DFT results

compound & case & theory & remark & result \\
\hline
isolated neutral P–I atom pair & lowest-energy state found, with respect to the isolated atoms & scalar-relativistic MP2 & not checked against measurements & potential energy of interaction with the atoms 1.6 Å apart 11.67 eV; potential energy of interaction with the atoms 1.8 Å apart 2.976 eV; potential energy of interaction with the atoms 2 Å apart -0.714 eV; potential energy of interaction with the atoms 2.2 Å apart -2.037 eV \\
an isolated pair of neutral Ge and Y atoms & lowest electronic state found, relative to the separate atoms & scalar-relativistic CCSD(T) & not checked against measurements; less sure, as one determinant describes the pair poorly & potential energy of interaction with the atoms 1.6 Å apart 12.05 eV \\
isolated neutral S–Fe atom pair & lowest-energy state found, with respect to the isolated atoms & scalar-relativistic ωB97M-V & not checked against measurements & potential energy of interaction with the atoms 1.8 Å apart -2.584 eV \\
isolated neutral Fe–W atom pair & lowest-energy state found, with respect to the isolated atoms & scalar-relativistic CCSD(T) & not checked against measurements & potential energy of interaction with the atoms 0.4 Å apart 4707.7 eV; potential energy of interaction with the atoms 0.45 Å apart 3270.9 eV; potential energy of interaction with the atoms 0.5 Å apart 2337.5 eV; potential energy of interaction with the atoms 0.6 Å apart 1256.8 eV; potential energy of interaction with the atoms 0.7 Å apart 683.4 eV; potential energy of interaction with the atoms 0.8 Å apart 376.7 eV \\
an isolated pair of neutral C and Ge atoms & lowest electronic state found, relative to the separate atoms & scalar-relativistic PBE0 & not checked against measurements & potential energy of interaction with the atoms 1.5 Å apart -2.024 eV \\
isolated neutral Rh–Os atom pair & lowest-energy state found, with respect to the isolated atoms & scalar-relativistic PBE0 & not checked against measurements & potential energy of interaction with the atoms 0.9 Å apart 398.6 eV; potential energy of interaction with the atoms 1 Å apart 237.9 eV \\
isolated neutral Be–Ag atom pair & lowest-energy state found, with respect to the isolated atoms & scalar-relativistic ωB97M-V & not checked against measurements & potential energy of interaction with the atoms 0.125 Å apart 8638.4 eV; potential energy of interaction with the atoms 0.15 Å apart 6268.5 eV; potential energy of interaction with the atoms 0.2 Å apart 3709.7 eV; potential energy of interaction with the atoms 0.25 Å apart 2386.2 eV; potential energy of interaction with the atoms 0.3 Å apart 1581.6 eV; potential energy of interaction with the atoms 0.35 Å apart 1078.2 eV \\
an isolated pair of neutral Li and Ir atoms & lowest electronic state found, relative to the separate atoms & scalar-relativistic r2SCAN & not checked against measurements & potential energy of interaction with the atoms 0.4 Å apart 716.3 eV; potential energy of interaction with the atoms 0.45 Å apart 511.7 eV; potential energy of interaction with the atoms 0.5 Å apart 372.2 eV; potential energy of interaction with the atoms 0.6 Å apart 206.9 eV \\
isolated neutral Sc–Y atom pair & lowest-energy state found, with respect to the isolated atoms & scalar-relativistic MP2 & not checked against measurements & potential energy of interaction with the atoms 1.5 Å apart 15.88 eV; potential energy of interaction with the atoms 1.6 Å apart 10.17 eV; potential energy of interaction with the atoms 1.8 Å apart 3.428 eV; potential energy of interaction with the atoms 2 Å apart 0.655 eV; potential energy of interaction with the atoms 2.2 Å apart -0.269 eV \\
isolated neutral Hf–Bi atom pair & lowest-energy state found, with respect to the isolated atoms & scalar-relativistic LDA & not checked against measurements; lacks spin-orbit coupling, which matters here & potential energy of interaction with the atoms 2 Å apart 1.558 eV; potential energy of interaction with the atoms 2.2 Å apart -2.201 eV; potential energy of interaction with the atoms 2.4 Å apart -3.607 eV \\
an isolated pair of neutral Mo and Bi atoms & lowest electronic state found, relative to the separate atoms & scalar-relativistic r2SCAN & not checked against measurements & potential energy of interaction with the atoms 0.4 Å apart 7929.1 eV; potential energy of interaction with the atoms 0.45 Å apart 5546.6 eV; potential energy of interaction with the atoms 0.5 Å apart 3989.6 eV; potential energy of interaction with the atoms 0.6 Å apart 2217.6 eV; potential energy of interaction with the atoms 0.7 Å apart 1295.7 eV; potential energy of interaction with the atoms 0.8 Å apart 772.4 eV \\
isolated neutral Al–In atom pair & lowest-energy state found, with respect to the isolated atoms & scalar-relativistic Hartree-Fock & not checked against measurements & potential energy of interaction with the atoms 1.8 Å apart 5.099 eV; potential energy of interaction with the atoms 2 Å apart 2.041 eV; potential energy of interaction with the atoms 2.2 Å apart 0.533 eV; potential energy of interaction with the atoms 2.4 Å apart -0.108 eV \\
an isolated pair of neutral Fe and Xe atoms & lowest electronic state found, relative to the separate atoms & scalar-relativistic PBE0 & not checked against measurements & potential energy of interaction with the atoms 0.7 Å apart 664.2 eV; potential energy of interaction with the atoms 0.8 Å apart 413.3 eV; potential energy of interaction with the atoms 0.9 Å apart 260.4 eV; potential energy of interaction with the atoms 1 Å apart 163.1 eV; potential energy of interaction with the atoms 1.1 Å apart 105.0 eV; potential energy of interaction with the atoms 1.2 Å apart 70.58 eV \\
an isolated pair of neutral Si and Mn atoms & lowest electronic state found, relative to the separate atoms & scalar-relativistic LDA & not checked against measurements & potential energy of interaction with the atoms 0.15 Å apart 11823.0 eV; potential energy of interaction with the atoms 0.2 Å apart 6761.3 eV; potential energy of interaction with the atoms 0.25 Å apart 4314.7 eV; potential energy of interaction with the atoms 0.3 Å apart 2859.7 eV; potential energy of interaction with the atoms 0.35 Å apart 1930.1 eV; potential energy of interaction with the atoms 0.4 Å apart 1346.4 eV \\
isolated neutral Sn–Ta atom pair & lowest-energy state found, with respect to the isolated atoms & scalar-relativistic MP2 & not checked against measurements; lacks spin-orbit coupling, which matters here & potential energy of interaction with the atoms 1.1 Å apart 178.7 eV; potential energy of interaction with the atoms 1.2 Å apart 117.0 eV; potential energy of interaction with the atoms 1.3 Å apart 76.72 eV; potential energy of interaction with the atoms 1.4 Å apart 50.28 eV; potential energy of interaction with the atoms 1.5 Å apart 32.89 eV; potential energy of interaction with the atoms 1.8 Å apart 7.811 eV \\
isolated neutral H–Al atom pair & lowest-energy state found, with respect to the isolated atoms & scalar-relativistic ωB97M-V & not checked against measurements & potential energy of interaction with the atoms 0.05 Å apart 2741.2 eV; potential energy of interaction with the atoms 0.07 Å apart 1769.1 eV; potential energy of interaction with the atoms 0.1 Å apart 1072.7 eV; potential energy of interaction with the atoms 0.125 Å apart 762.3 eV; potential energy of interaction with the atoms 0.15 Å apart 564.2 eV; potential energy of interaction with the atoms 0.2 Å apart 335.5 eV \\